First-principles data

cubic HfZrNi4 (space group F-43m), neutral V_Ni defect, 24-atom supercell, elemental reference states by rev-vdW-DF2 (remark: doubtful: it includes the strain energy of another functional's geometry) => energy of formation 2.47 eV
trigonal GaAlP2 (space group P3m1), neutral V_Al defect, 36-atom supercell, elemental reference states by DFT-PBEsol => energy of formation 4.86 eV
cubic Rb2TcCl6 (space group Fm-3m), neutral V_Rb defect, 36-atom supercell, elemental reference states by DFT-r2SCAN => energy of formation 4.39 eV
rhombohedral LiIrBi2O6 (space group R3), neutral O_i defect, 30-atom supercell, elemental reference states by DFT-PBEsol => energy of formation 0.88 eV
monoclinic In4P2AsSb (space group Cm), neutral P_Sb defect (site 2 of 2), 32-atom supercell, elemental reference states by DFT-PBEsol => energy of formation -0.33 eV
trigonal ZrPdTe4 (space group P-3m1), neutral Te_Zr defect, 24-atom supercell, elemental reference states by rev-vdW-DF2 => energy of formation 3.49 eV
monoclinic CaZnAl (space group C2/m), neutral Zn_Al defect, 36-atom supercell, elemental reference states by DFT-PBEsol => energy of formation 0.10 eV
rhombohedral Ti2Cr2CN3 (space group R-3m), neutral C_N defect (next to 6 Ti), 32-atom supercell, elemental reference states by DFT-PBEsol => energy of formation 1.85 eV
monoclinic TaNbMoAl9 (space group Cm), neutral Ta_Al defect (next to 8 Al, 3 Mo and 1 Ta), 36-atom supercell, elemental reference states by PET-OMat-S (machine-learned potential) => energy of formation 1.34 eV
tetragonal CaRh2GaGe (space group I4mm), neutral V_Ca defect, 25-atom supercell, elemental reference states by MACE-MPA-0 (machine-learned potential) => energy of formation 3.15 eV
triclinic Ba5Sr4Ca4 (space group P-1), neutral V_Ba defect (site 1 of 3), 26-atom supercell, elemental reference states by PET-OMat-S (machine-learned potential) => energy of formation 0.77 eV
rhombohedral Mn2AuN (space group R-3m), neutral V_Mn defect, 28-atom supercell, elemental reference states by DFT-PBEsol => energy of formation 0.93 eV
orthorhombic YHf2N3 (space group Immm), neutral Hf_Y defect, 30-atom supercell, elemental reference states by DFT-PBEsol => energy of formation 0.13 eV
MgLa2Si2 (space group P4/mbm), neutral La vacancy, 30-atom cell, from the pure elements by DFT-r2SCAN => energy of formation 4.19 eV
tetragonal Mg3WPt12 (space group P4/mmm), neutral V_Pt defect (site 5 of 5), 32-atom supercell, elemental reference states by SevenNet-0 (machine-learned potential) => energy of formation 1.36 eV
hexagonal NbC (space group P6_3/mmc), neutral V_Nb defect (site 1 of 2), Nb-rich limit, 48-atom supercell by PET-OMat-S (machine-learned potential) => energy of formation 4.55 eV
FrLiMgTe2 (space group I-4m2), neutral Li vacancy, 25-atom cell, from the pure elements by DFT-PBEsol => energy of formation 2.79 eV
tetragonal RhPd2In4 (space group I4/mmm), neutral V_Pd defect, 28-atom supercell, elemental reference states by vdW-DF3-opt2 (remark: doubtful: it includes the strain energy of another functional's geometry) => energy of formation 0.83 eV
InGa2Te3, neutral Ga-on-Te antisite (site 6 of 6) in a sheet, 36-atom cell, from the pure elements by DFT (LDA) (remark: doubtful: it includes the strain energy of another functional's geometry) => energy of formation 2.88 eV
VTiCN (space group R3m), neutral N vacancy (next to 3 Ti and 3 V), 32-atom cell, from the pure elements by PET-OMat-S (machine-learned potential) => energy of formation 1.52 eV
rhombohedral Sc6BiO12 (space group R-3), neutral Bi_i defect, 38-atom supercell, elemental reference states by DFT-HSE06 (remark: doubtful: it includes the strain energy of another functional's geometry) => energy of formation -0.59 eV
tetragonal CaRuIrSi2 (space group I-4m2), neutral V_Ir defect, 25-atom supercell, elemental reference states by r2SCAN-L (remark: doubtful: it includes the strain energy of another functional's geometry) => energy of formation 3.02 eV
trigonal AuCu5Sn3Bi3 (space group P3m1), neutral Au_Sn defect (site 2 of 3), 36-atom supercell, elemental reference states by DFT-HSE06 (remark: doubtful: it includes the strain energy of another functional's geometry) => energy of formation 0.40 eV
CrAs2 (space group Pnn2), neutral Cr-on-As antisite, 36-atom cell, As-rich by SCAN+rVV10 (remark: doubtful: it includes the strain energy of another functional's geometry) => energy of formation 4.13 eV
cubic ZrCu4Zn (space group F-43m), neutral V_Zr defect, 24-atom supercell, elemental reference states by MACE-MPA-0 (machine-learned potential) => energy of formation 2.06 eV
monoclinic Ga2AlAs3 (space group P2_1), neutral V_As defect (next to 1 Al and 3 Ga), 72-atom supercell, elemental reference states by DFT-r2SCAN (remark: doubtful) => energy of formation 3.83 eV
tetragonal Hf2Nb2CN3 (space group P4/mmm), neutral V_C defect, 32-atom supercell, elemental reference states by DFT-r2SCAN (remark: doubtful) => energy of formation 0.51 eV
ZrMoSi4C6 (space group Pmm2), neutral Si vacancy (site 2 of 4), 48-atom cell, from the pure elements by DFT-r2SCAN => energy of formation 5.48 eV
Mg3CdZn2O6 (space group C222), neutral Mg vacancy (site 1 of 2), 48-atom cell, from the pure elements by DFT-PBEsol => energy of formation 8.35 eV
rhombohedral CuCrS2 (space group R3m), neutral Cr_i defect, 28-atom supercell, elemental reference states by DFT-PBEsol => energy of formation 1.48 eV
tetragonal BaLa2FeS5 (space group I4/mcm), neutral V_La defect, 36-atom supercell, elemental reference states by MACE-MPA-0 (machine-learned potential) => energy of formation 5.24 eV
Eu2SO6 (space group C2/c), neutral H interstitial, 36-atom cell, from the pure elements by MACE-MPA-0 (machine-learned potential) => energy of formation -1.33 eV